DFT results

[r2SCAN+rVV10] CsLiThTe3 (Cmcm): hole mass (along a) = 1.2 m_e, hole mass (along c) = 1.8 m_e, hole mass (along b) = 1.9 m_e
[DFT-r2SCAN] orthorhombic Rh5RuTi6 (Immm): volume = 14.7 Å³ per atom